Computed values

Within DFT-r2SCAN, IrPtRh4Ni2Al8 [Imm2] (-3% uniaxial strain along [001]) is found to have a lattice constant a of 6.183 angstrom, a b of 8.231 angstrom, a lattice parameter c of 8.247 angstrom, a mass density of 8.959 g cm⁻³, a mean nearest-neighbor separation of 2.548 angstrom and a shortest Ir–neighbor distance in the first coordination shell of 2.530 angstrom.
Within DFT-r2SCAN, rhombohedral cadmium metastannate (+2.4% uniaxial strain along [1-100], other dimensions held) is found to have an effective mass of electrons of 0.19 mₑ.
Within DFT-HSE06, the cerium nickel germanide CeNiGe [P63/mmc] is found to have a calculated direct band gap of 0.621 eV.
V5C3P2 [R-3m] was studied in PET-OMAD-S (machine-learned potential), where its mean atomic volume equals 10.4 Å³/atom.
Sr6AgPt [P3] was studied in PET-OMat-S (machine-learned potential), where its shear sound speed (polycrystalline) equals 1.629 km s⁻¹ and its elastic-constant Debye temperature TD equals 151.4 K.
Tb3Eu2BSi3 [P63/mcm] was studied in PBE+U, where its mean atomic volume equals 24.1 Å³/atom.
Within PET-OMat-S (machine-learned potential), zinc metagermanate [R-3] is found to have a mean atomic volume of 10.5 Å³/atom.
CdHfO3 [R-3] was studied in DFT-HSE06, where its calculated energy gap equals 4.59 eV.
Within AM05, the strontium molybdenum oxide Sr2MoO5 [I4mm] (on the lattice of Ba2MoO5) is found to have an effective mass of electrons of 6.36 mₑ.
Cs5CoSO2 [P4/mmm] was studied in MS1, where its magnetization M equals 0.22 μB/atom.
the lead cadmium selenide PbCd4Se5 [Imm2] (-4.5% uniaxial strain along [001]) was studied in PET-MAD-S 1.6+D3(BJ) (machine-learned potential), where its strain-induced change in total energy equals 1.839 meV atom⁻¹ and its uniaxial tensile stress (negative in compression) equals -0.357 GPa.
Within DFT-HSE06, Cs2Ca2AsSb [P4mm] (on the lattice of Cs2Sr2AsSb) (remark: doubtful) is found to have a direction-averaged hole mass mh (harmonic mean) of 1.868 mₑ.
the iron cobalt silicide FeCoSi [Pnma] (at 2.5 GPa) was studied in DFT-PBEsol, where its distance from Si to its farthest first-shell neighbor equals 2.545 angstrom.
Within DFT-r2SCAN, intermetallic MgZrPdHg [F-43m] is found to have a mean atomic volume of 18.9 Å³/atom.
Within DFT-r2SCAN, intermetallic Pt3Cu4 [R3m] (+1.5% biaxial strain in the (10-10) plane) is found to have a lattice parameter c of 45.38 angstrom, a mass density of 14.58 g cm⁻³, a mean nearest-neighbor separation of 2.604 angstrom, a shortest Pt–neighbor distance in the first coordination shell of 2.650 angstrom, a distance from Pt to its farthest first-shell neighbor of 2.935 angstrom and a lattice strain perpendicular to the (10-10) planes of -1.192 %.
manganese germanium nitride [P63/mmc] was studied in SevenNet-l3i5 (machine-learned potential), where its C44 equals 69.65 GPa, its Voigt-Reuss-Hill Poisson ratio ν_VRH equals 0.301, its longitudinal sound velocity vl (polycrystalline) equals 5.553 km s⁻¹, its shear sound speed (polycrystalline) equals 2.966 km s⁻¹ and its elastic-constant Debye temperature TD equals 440.7 K.
the titanium tin carbide Ti3SnC [Pm-3m] was studied in DFT-PBEsol, where its mean atomic volume equals 14.8 Å³/atom.
Within DFT-PBEsol, the barium calcium antimonide Ba2CaSb2 [P-3m1] is found to have a mass density of 4.708 g cm⁻³, a mean nearest-neighbor separation of 3.375 angstrom, a lattice constant a of 5.616 angstrom, a lattice parameter c of 7.209 angstrom and an average distance from the Ca site to its 12 nearest neighbors of 3.719 angstrom.
LiF2H [R-3m] (+1.5% biaxial strain in the (11-20) plane) was studied in HSEsol, where its calculated direct band gap equals 10.41 eV.
Within rVV10, the lithium vanadium bromide LiVBr4 [P2/m] (spins parallel) is found to have a mean atomic volume of 25.0 Å³/atom.
the strontium cobalt boride SrCo3B [Imma] was studied in DFT-PBEsol, where its mean atomic volume equals 14.3 Å³/atom.
Sr2Ca2AsBiO [I4mm] was studied in DFT-r2SCAN, where its mean atomic volume equals 26.9 Å³/atom.
Within DFT-r2SCAN, Hf3TaSn2 [P-3m1] (on the lattice of Ti3TaSn2) is found to have a mean nearest-neighbor separation of 2.785 angstrom and an average distance from the Hf site to its 14 nearest neighbors of 3.070 angstrom.
ordered Cs0.5Rb1.5PCl5 [Pmm2] was studied in DFT-HSE06, where its mean atomic volume equals 32.6 Å³/atom.